Calculated properties

pair of neutral Ge and Cd atoms in vacuum, energy: CM frame, scattering: classical, potential: repulsive part, state: lowest found by scalar-relativistic Hartree-Fock (remark: not checked against measurements) → momentum-transfer cross section (at 100 eV) 4.53 Å², momentum-transfer cross section (at 300 eV) 2.92 Å², momentum-transfer cross section (at 1000 eV) 1.59 Å², momentum-transfer cross section (at 3000 eV) 0.836 Å²
pair of neutral N and Ta atoms in vacuum, energy: CM frame, scattering: classical, potential: repulsive part, state: lowest found by scalar-relativistic CCSD(T) (remark: not checked against measurements) → momentum-transfer cross section (at 100 eV) 2.63 Å²
pair of neutral Fe and Cs atoms in vacuum, energy: CM frame, scattering: classical, potential: repulsive part, state: lowest found by scalar-relativistic PBE0 (remark: not checked against measurements) → momentum-transfer cross section (at 100 eV) 4.37 Å², momentum-transfer cross section (at 300 eV) 2.77 Å², momentum-transfer cross section (at 1000 eV) 1.52 Å², momentum-transfer cross section (at 3000 eV) 0.802 Å²
pair of neutral Na and Te atoms in vacuum, energy: CM frame, scattering: classical, potential: repulsive part, state: lowest found by scalar-relativistic PBE0 (remark: not checked against measurements) → momentum-transfer cross section (at 100 eV) 3.65 Å², momentum-transfer cross section (at 300 eV) 2.21 Å², momentum-transfer cross section (at 1000 eV) 1.09 Å²
pair of neutral Co and Sr atoms in vacuum, energy: CM frame, scattering: classical, potential: repulsive part, state: lowest found by scalar-relativistic LDA (remark: not checked against measurements) → momentum-transfer cross section (at 100 eV) 3.59 Å², momentum-transfer cross section (at 300 eV) 2.33 Å², momentum-transfer cross section (at 1000 eV) 1.33 Å², momentum-transfer cross section (at 3000 eV) 0.688 Å²
pair of neutral Fe and Ga atoms in vacuum, energy: CM frame, scattering: classical, potential: repulsive part, state: lowest found by scalar-relativistic LDA (remark: not checked against measurements) → momentum-transfer cross section (at 100 eV) 3.48 Å², momentum-transfer cross section (at 300 eV) 2.17 Å², momentum-transfer cross section (at 1000 eV) 1.13 Å², momentum-transfer cross section (at 3000 eV) 0.583 Å²
pair of neutral Na and Au atoms in vacuum, energy: CM frame, scattering: classical, potential: repulsive part, state: lowest found by scalar-relativistic MP2 (remark: not checked against measurements; less sure, as one determinant describes the pair poorly) → momentum-transfer cross section (at 100 eV) 3.81 Å², momentum-transfer cross section (at 300 eV) 2.29 Å², momentum-transfer cross section (at 1000 eV) 1.18 Å²
pair of neutral Zr and Hg atoms in vacuum, energy: CM frame, scattering: classical, potential: repulsive part, state: lowest found by scalar-relativistic ωB97M-V (remark: not checked against measurements) → momentum-transfer cross section (at 100 eV) 5.42 Å², momentum-transfer cross section (at 300 eV) 3.49 Å², momentum-transfer cross section (at 1000 eV) 2.02 Å², momentum-transfer cross section (at 3000 eV) 1.12 Å²
pair of neutral Li and Ba atoms in vacuum, energy: CM frame, scattering: classical, potential: repulsive part, state: lowest found by scalar-relativistic Hartree-Fock (remark: not checked against measurements) → momentum-transfer cross section (at 100 eV) 2.59 Å², momentum-transfer cross section (at 300 eV) 1.30 Å², momentum-transfer cross section (at 1000 eV) 0.536 Å², momentum-transfer cross section (at 3000 eV) 0.210 Å²
pair of neutral Te and Tl atoms in vacuum, energy: CM frame, scattering: classical, potential: repulsive part, state: lowest found by scalar-relativistic MP2 (remark: not checked against measurements) → momentum-transfer cross section (at 100 eV) 5.94 Å², momentum-transfer cross section (at 300 eV) 3.96 Å²
pair of neutral Tc and Os atoms in vacuum, energy: CM frame, scattering: classical, potential: repulsive part, state: lowest found by scalar-relativistic r²SCAN (remark: not checked against measurements) → momentum-transfer cross section (at 100 eV) 4.73 Å², momentum-transfer cross section (at 300 eV) 3.26 Å², momentum-transfer cross section (at 1000 eV) 1.96 Å², momentum-transfer cross section (at 3000 eV) 1.11 Å²
pair of neutral Na and Cs atoms in vacuum, energy: CM frame, scattering: classical, potential: repulsive part, state: lowest found by scalar-relativistic PBE0 (remark: not checked against measurements; the basis may hold a barely bound electron too tightly) → momentum-transfer cross section (at 3000 eV) 0.528 Å²
pair of neutral Cr and As atoms in vacuum, energy: CM frame, scattering: classical, potential: repulsive part, state: lowest found by scalar-relativistic Hartree-Fock (remark: not checked against measurements) → momentum-transfer cross section (at 100 eV) 3.85 Å², momentum-transfer cross section (at 300 eV) 2.34 Å², momentum-transfer cross section (at 1000 eV) 1.17 Å², momentum-transfer cross section (at 3000 eV) 0.590 Å²
pair of neutral Pd and Lu atoms in vacuum, energy: CM frame, scattering: classical, potential: repulsive part, state: lowest found by scalar-relativistic LDA (remark: not checked against measurements) → momentum-transfer cross section (at 100 eV) 4.74 Å², momentum-transfer cross section (at 300 eV) 3.19 Å², momentum-transfer cross section (at 1000 eV) 1.91 Å², momentum-transfer cross section (at 3000 eV) 1.08 Å²
pair of neutral Sc and W atoms in vacuum, energy: CM frame, scattering: classical, potential: repulsive part, state: lowest found by scalar-relativistic MP2 (remark: not checked against measurements; less sure, as one determinant describes the pair poorly; far from CCSD(T), as second order isn't enough) → momentum-transfer cross section (at 100 eV) 4.00 Å², momentum-transfer cross section (at 300 eV) 2.59 Å², momentum-transfer cross section (at 1000 eV) 1.47 Å², momentum-transfer cross section (at 3000 eV) 0.778 Å²
pair of neutral B and Ar atoms in vacuum, energy: CM frame, scattering: classical, potential: repulsive part, state: lowest found by scalar-relativistic ωB97M-V (remark: not checked against measurements) → momentum-transfer cross section (at 100 eV) 2.07 Å², momentum-transfer cross section (at 300 eV) 1.02 Å², momentum-transfer cross section (at 1000 eV) 0.394 Å², momentum-transfer cross section (at 3000 eV) 0.144 Å²
pair of neutral Mg and Sb atoms in vacuum, energy: CM frame, scattering: classical, potential: repulsive part, state: lowest found by scalar-relativistic CCSD(T) (remark: not checked against measurements; less sure, as one determinant describes the pair poorly) → momentum-transfer cross section (at 100 eV) 3.80 Å², momentum-transfer cross section (at 300 eV) 2.28 Å², momentum-transfer cross section (at 1000 eV) 1.14 Å²
pair of neutral Mn and Sb atoms in vacuum, energy: CM frame, scattering: classical, potential: repulsive part, state: lowest found by scalar-relativistic CCSD(T) (remark: not checked against measurements) → momentum-transfer cross section (at 100 eV) 4.59 Å², momentum-transfer cross section (at 300 eV) 2.83 Å²
pair of neutral F and Mn atoms in vacuum, energy: CM frame, scattering: classical, potential: repulsive part, state: lowest found by scalar-relativistic MP2 (remark: not checked against measurements) → momentum-transfer cross section (at 100 eV) 2.18 Å², momentum-transfer cross section (at 300 eV) 1.23 Å², momentum-transfer cross section (at 1000 eV) 0.618 Å², momentum-transfer cross section (at 3000 eV) 0.271 Å²
pair of neutral Cl and Tl atoms in vacuum, energy: CM frame, scattering: classical, potential: repulsive part, state: lowest found by scalar-relativistic LDA (remark: not checked against measurements) → momentum-transfer cross section (at 100 eV) 4.44 Å², momentum-transfer cross section (at 300 eV) 2.75 Å², momentum-transfer cross section (at 1000 eV) 1.50 Å², momentum-transfer cross section (at 3000 eV) 0.766 Å²
pair of neutral B and Cs atoms in vacuum, energy: CM frame, scattering: classical, potential: repulsive part, state: lowest found by scalar-relativistic r²SCAN (remark: not checked against measurements) → momentum-transfer cross section (at 100 eV) 3.10 Å², momentum-transfer cross section (at 300 eV) 1.65 Å²
pair of neutral Zr and Au atoms in vacuum, energy: CM frame, scattering: classical, potential: repulsive part, state: lowest found by scalar-relativistic Hartree-Fock (remark: not checked against measurements) → momentum-transfer cross section (at 100 eV) 5.20 Å², momentum-transfer cross section (at 300 eV) 3.41 Å², momentum-transfer cross section (at 1000 eV) 2.00 Å², momentum-transfer cross section (at 3000 eV) 1.11 Å²
an isolated pair of neutral F and Sb atoms, lowest electronic state found, classical scattering by the repulsive part of the potential, by centre-of-mass energy by scalar-relativistic r²SCAN (remark: not checked against measurements) → momentum-transfer cross section (at 100 eV) 3.25 Å², momentum-transfer cross section (at 300 eV) 1.96 Å², momentum-transfer cross section (at 1000 eV) 0.958 Å², momentum-transfer cross section (at 3000 eV) 0.445 Å²
an isolated pair of neutral K and Zr atoms, lowest electronic state found, classical scattering by the repulsive part of the potential, by centre-of-mass energy by scalar-relativistic LDA (remark: not checked against measurements) → momentum-transfer cross section (at 100 eV) 4.20 Å², momentum-transfer cross section (at 300 eV) 2.50 Å², momentum-transfer cross section (at 1000 eV) 1.26 Å², momentum-transfer cross section (at 3000 eV) 0.604 Å²
pair of neutral Al and Ir atoms in vacuum, energy: CM frame, scattering: classical, potential: repulsive part, state: lowest found by scalar-relativistic CCSD(T) (remark: not checked against measurements) → momentum-transfer cross section (at 100 eV) 3.86 Å², momentum-transfer cross section (at 300 eV) 2.39 Å²
pair of neutral Ni and Pb atoms in vacuum, energy: CM frame, scattering: classical, potential: repulsive part, state: lowest found by scalar-relativistic r²SCAN (remark: not checked against measurements) → momentum-transfer cross section (at 100 eV) 4.69 Å², momentum-transfer cross section (at 300 eV) 3.03 Å², momentum-transfer cross section (at 1000 eV) 1.70 Å², momentum-transfer cross section (at 3000 eV) 0.944 Å²
pair of neutral Cr and Ru atoms in vacuum, energy: CM frame, scattering: classical, potential: repulsive part, state: lowest found by scalar-relativistic PBE0 (remark: not checked against measurements) → momentum-transfer cross section (at 100 eV) 3.57 Å², momentum-transfer cross section (at 300 eV) 2.34 Å², momentum-transfer cross section (at 1000 eV) 1.35 Å², momentum-transfer cross section (at 3000 eV) 0.708 Å²
pair of neutral Mn and Mo atoms in vacuum, energy: CM frame, scattering: classical, potential: repulsive part, state: lowest found by scalar-relativistic LDA (remark: not checked against measurements) → momentum-transfer cross section (at 100 eV) 3.46 Å², momentum-transfer cross section (at 300 eV) 2.30 Å², momentum-transfer cross section (at 1000 eV) 1.34 Å², momentum-transfer cross section (at 3000 eV) 0.702 Å²
pair of neutral He and Tl atoms in vacuum, energy: CM frame, scattering: classical, potential: repulsive part, state: lowest found by scalar-relativistic ωB97M-V (remark: not checked against measurements) → momentum-transfer cross section (at 100 eV) 1.93 Å², momentum-transfer cross section (at 300 eV) 0.984 Å², momentum-transfer cross section (at 1000 eV) 0.422 Å², momentum-transfer cross section (at 3000 eV) 0.168 Å²
pair of neutral Mg and Ru atoms in vacuum, energy: CM frame, scattering: classical, potential: repulsive part, state: lowest found by scalar-relativistic CCSD(T) (remark: not checked against measurements; less sure, as one determinant describes the pair poorly) → momentum-transfer cross section (at 100 eV) 3.52 Å², momentum-transfer cross section (at 300 eV) 2.09 Å², momentum-transfer cross section (at 1000 eV) 1.02 Å², momentum-transfer cross section (at 3000 eV) 0.487 Å²
an isolated pair of neutral K and Nb atoms, lowest electronic state found, classical scattering by the repulsive part of the potential, by centre-of-mass energy by scalar-relativistic MP2 (remark: not checked against measurements; less sure, as one determinant describes the pair poorly) → momentum-transfer cross section (at 100 eV) 4.15 Å², momentum-transfer cross section (at 300 eV) 2.49 Å², momentum-transfer cross section (at 1000 eV) 1.28 Å², momentum-transfer cross section (at 3000 eV) 0.615 Å²
pair of neutral Cr and Pt atoms in vacuum, energy: CM frame, scattering: classical, potential: repulsive part, state: lowest found by scalar-relativistic r²SCAN (remark: not checked against measurements) → momentum-transfer cross section (at 100 eV) 4.13 Å², momentum-transfer cross section (at 300 eV) 2.70 Å², momentum-transfer cross section (at 1000 eV) 1.57 Å², momentum-transfer cross section (at 3000 eV) 0.861 Å²